Calculated properties

formula	system	theory	remark	result
N_Si near the SiO2/Si(001) interface	8.9 Å from interface 1 into the Si, bonded to 4 Si atoms	r2SCAN	one site in one model; the same calculation in HSE06 missed its lab check	Et − Ev (+1/0), Si 0.13 eV; Et − Ev (0/-1), Si 0.69 eV
a Si dangling bond (backed by two Si and one O) with added O near the interface of HfO2/SiO2 on Si(001)	0.6 Å into the Si from interface 1, the upper (001) face of Si against SiO2	HSE06	one site in one model; one charge is only metastable; a lower structure may be missing; the passivant also bonds to other atoms; this method missed its lab check	Et − Ev (0/-1), Si -0.14 eV